First-principles data

crystal; space group; case; theory; formation energy [eV]
orthorhombic BaAg2TiS4; I222; neutral Ti(Ag) center, 32-atom cell, from the pure elements; LDA; -0.63